At the r2SCAN+rVV10 level, the band of the Si-O stretch of OH bonded to Si (mixed with the bend of OH bonded to Si; motion of the slab's own bonds; the highest in wavenumber of 3 such; one mode per cell) at the reacting site after the step O-HfBr3* + H → O-HfBr2* + HBr (earlier: HfBr4 binds at O-H and loses Br as HBr) on OH-terminated α-cristobalite SiO2(101) with 4.9 single Si-OH groups per nm² (simulation cell of 1.6 nm²) (remark: such values missed their lab check in r2SCAN+rVV10; the product may have lower forms) shows a band position (harmonic approximation) of 976 cm^-1. According to HSE06 at r2SCAN's lattice, Si on In's site next to interstitial O in bixbyite In2O3 (Ia-3) (charge +1, C1 symmetry, local vibrational mode: the 3rd highest of 5 found about its light atoms, mainly a stretch of O-Si) (remark: its lab check passed, but had no case like this) has a harmonic wavenumber ν̃ of 745 cm^-1. According to r2SCAN+rVV10, the band of the symmetric Ru-F stretch of F bonded to three Ru (one mode per cell) at the reacting site before the step F* + SiF3* → SiF4 (earlier: SiF4 dissociates at its bond to F) on bare ruthenium (0001) substrate (simulation cell of 1.0 nm²) (remark: such values missed their lab check in r2SCAN+rVV10) has a band position (harmonic approximation) of 382 cm^-1. At the r2SCAN+rVV10 level, the band of the B-B stretch of BH2 bonded to B (mixed with the skeletal bend at Si bonded to B and three Si; one mode per cell) at the reacting site after the step Si-H* + B2H6 → Si-B2H5* + H2 on hydrogen-terminated silicon (100)-(2×1) with one hydrogen atom at each end of every dimer (simulation cell of 1.2 nm²) (remark: the product may have lower forms) shows a band position (harmonic approximation) of 823 cm^-1. According to DFT (PBEsol), the band of the Ge-H stretch of GeH bonded to three Ge (one mode per cell) at the reacting site before the step Ge-H* + Hf(NEtMe)4 → Ge-NEtMe* + HfH(NEtMe)3 on Ge(100)-(2×1), with one H on each dimer atom (1.3 nm² cell) has a band position (harmonic approximation) of 1997 cm^-1. According to DFT (r2SCAN), N_i in beta-SiC (3C polytype, charge 0, C2v symmetry, local vibrational mode: the highest of 4, mainly a stretch of C-N) has a harmonic wavenumber ν̃ of 1314 cm^-1, a harmonic LVM frequency (defect nitrogen as ¹⁵N instead of ¹⁴N) of 1294 cm^-1 and a harmonic wavenumber for ¹²C → ¹³C isotopic substitution at a site 1.39 Å from the N atom of the defect of 1288 cm^-1. According to DFT (r2SCAN), the (V_As + Si_Ga) complex in As1 Ga1 (charge 0, Cs symmetry, local vibrational mode: the 2nd highest of 3) has a harmonic wavenumber ν̃ of 309 cm^-1, a harmonic mode frequency ω (64-site supercell, Brillouin zone sampled at one point) of 322 cm^-1 and an ω_harm (defect ²⁸Si → ³⁰Si) of 303 cm^-1. At the rev-vdW-DF2 level, the band of the bend of SiH bonded to four Mo (the higher in wavenumber of 2 such; one mode per cell) at the reacting site after the step SiH3* → SiH2* + H* (earlier: SiH4 dissociates at its bond to H) on bare molybdenum (110) substrate (simulation cell of 1.1 nm²) (remark: such values missed their lab check in r2SCAN+rVV10; the product may have lower forms) shows a band position (harmonic approximation) of 571 cm^-1. At the r2SCAN+rVV10 level, the band of the bend of CH bonded to two C and Ru (mixed with the C-C stretch of CH bonded to two C and Ru; the highest in wavenumber of 4 such; one mode per cell) at the reacting site after the step O-H* + Ru(EtCp)(dmpd) → O-Ru(EtCp)* + Hdmpd (dmpd = 2,4-dimethylpentadienyl) on HfO2(-111) (monoclinic, hydroxylated, terminal OH 2.3/nm², bridging OH 2.3/nm²) (simulation cell of 1.3 nm²) (remark: such values missed their lab check in r2SCAN+rVV10; the product may have lower forms) shows a band position (harmonic approximation) of 1478 cm^-1. According to DFT (r2SCAN), the (H_i + W_Hf) complex in ordered Hf0.5Zr0.5O2 (Pc) (polar orthorhombic phase, Hf and Zr in alternate (001) planes, charge 0, C1 symmetry, local vibrational mode: the highest of 3, mainly a stretch of W-H) has a harmonic wavenumber ν̃ of 2092 cm^-1 and a harmonic LVM frequency ω after D-for-H substitution at the defect of 1486 cm^-1. At the rev-vdW-DF2 level, the band of the bend of CH bonded to two C and Ru (mixed with the C-C stretch of CH bonded to two C and Ru; the 4th highest in wavenumber of 6 such; 2 modes per cell) at the reacting site after the step RuCp2 → Ru(C5H5)* + C5H5* on bare tantalum (110) substrate (simulation cell of 1.2 nm²) (remark: such values missed their lab check in r2SCAN+rVV10; the product may have lower forms) shows an ω_harm (intensity-weighted mean) of 991 cm^-1. According to DFT (r2SCAN), B on Al's site next to Mg on Al's site in wurtzite AlN (P63mc) (charge 0, Cs symmetry, local vibrational mode: the highest of 3, mainly a stretch of N-B) has a harmonic wavenumber ν̃ of 1062 cm^-1, a mode wavenumber in the harmonic approximation (defect B as B-10 rather than B-11) of 1094 cm^-1 and a harmonic frequency ω with nitrogen-15 substituted for one nitrogen-14 atom at a distance of 1.47 Å from the defect's boron of 1051 cm^-1. According to r2SCAN+rVV10, the band of the C-C stretch of CH bonded to two C (the 2nd highest in wavenumber of 4 such; 2 modes per cell) at the reacting site after the step RuCp2 → Ru(C5H5)* + C5H5* on bare aluminum (111) substrate (simulation cell of 1.1 nm²) (remark: such values missed their lab check in r2SCAN+rVV10; the product may have lower forms) has an ω_harm (intensity-weighted mean) of 1370 cm^-1 and a harmonic frequency with H replaced by D of 1326 cm^-1. According to r2SCAN+rVV10, the band of the bend of NH bonded to two Si (one mode per cell) at the reacting site after the step N-HfCl(NH2)2* + NH3 → N-Hf(NH2)3* + HCl (earlier: HfCl4 binds at N-H and loses Cl as HCl, then NH3 replaces the grafted group's Cl with NH2, releasing HCl (twice)) on β-Si3N4(0001) with 6.0 NH2 and 6.0 NH per nm² (1.5 nm² cell) (remark: such values missed their lab check in r2SCAN+rVV10; the product may have lower forms) has a band position (harmonic approximation) of 1188 cm^-1 and a harmonic frequency with H replaced by D of 1016 cm^-1. According to RPBE at r2SCAN's lattice, the (H_i + H_i) complex in zircon (ZrSiO4) (charge 0, C2 symmetry, local vibrational mode: the highest of 2, mainly a stretch of H-H) has a harmonic wavenumber ν̃ of 4343 cm^-1. At the r2SCAN+rVV10 level, the band of the Ga-N stretch of NH2 bonded to Ga (one mode per cell) at the reacting site after the step N-H* + SiMe3(NMe2) → N-SiMe3* + HNMe2 on GaN(10-10), with one NH2 on each top Ga and one H on each top N (1.0 nm² cell) (remark: the product may have lower forms) shows a band position (harmonic approximation) of 594 cm^-1 and a harmonic frequency with H replaced by D of 577 cm^-1. According to PBEsol at r2SCAN's lattice, the (H_i + V_O) complex in cubic Sc2O3 (charge +1, C1 symmetry, local vibrational mode: the 2nd highest of 3) (remark: the H fills the vacancy) has a harmonic wavenumber ν̃ of 911 cm^-1. According to rev-vdW-DF2, the band of the antisymmetric N-C stretch of CH3 bonded to N (mixed with the rock of CH3 bonded to N; the lower in wavenumber of 2 such; 3 modes per cell) at the reacting site after the step Hf(NMe2)4 → Hf(NMe2)3* + NMe2* on bare iridium (111) substrate (simulation cell of 1.0 nm²) (remark: such values missed their lab check in r2SCAN+rVV10; the product may have lower forms) has an ω_harm (intensity-weighted mean) of 1000 cm^-1. According to r2SCAN+rVV10, the band of the antisymmetric C-H stretch of CH3 bonded to Si (mixed with the antisymmetric C-H stretch of CH3 bonded to N; 4 modes per cell) at the reacting site after the step SiMe2(NMe2)2 → SiMe2(NMe2)* + NMe2* on clean α-Al2O3(0001) surface (simulation cell of 1.4 nm²) (remark: such values missed their lab check in r2SCAN+rVV10; other bonds also changed, which the equation doesn't show; the product may have lower forms) has an ω_harm (intensity-weighted mean) of 3087 cm^-1, a Morse-estimated fundamental ν01 of 2959 cm^-1 and a harmonic frequency with H replaced by D of 2282 cm^-1. According to DFT (r2SCAN), the (Se_P + C_P) complex in In1 P1 (charge 0, Cs symmetry, local vibrational mode: the 3rd highest of 3, mainly a stretch of In-C) has a harmonic wavenumber ν̃ of 511 cm^-1, a harmonic mode frequency ω (64-site supercell, Brillouin zone sampled at one point) of 517 cm^-1 and a harmonic frequency with ¹³C substituted for ¹²C at the defect C atom of 492 cm^-1. According to HSE06 at r2SCAN's lattice, the (F_i + V_Ca) complex in Ca1 F2 (Fm-3m) (charge -1, C3v symmetry, local vibrational mode: the only one, mainly a stretch of F-F) (remark: the structure may be metastable in r2SCAN) has a harmonic wavenumber ν̃ of 1080 cm^-1. At the rev-vdW-DF2 level, the band of the skeletal bend at C bonded to Mo and O (mixed with the skeletal bend at Mo bonded to five C and four W; 4 modes per cell) at the reacting site after the step Mo(CO)6 → Mo(CO)5* + CO* on bare tungsten (110) substrate (simulation cell of 1.1 nm²) (remark: such values missed their lab check in r2SCAN+rVV10; the product may have lower forms) shows an ω_harm (intensity-weighted mean) of 499 cm^-1. At the r2SCAN+rVV10 level, the band of the antisymmetric C-H stretch of CH3 bonded to Si (4 modes per cell) at the reacting site after the step SiMe3Cl → SiMe3* + Cl* on clean TiN(100) (simulation cell of 1.2 nm²) (remark: such values missed their lab check in r2SCAN+rVV10; the product may have lower forms) shows an ω_harm (intensity-weighted mean) of 3073 cm^-1, a Morse-estimated fundamental ν01 of 2942 cm^-1 and a harmonic frequency with H replaced by D of 2273 cm^-1.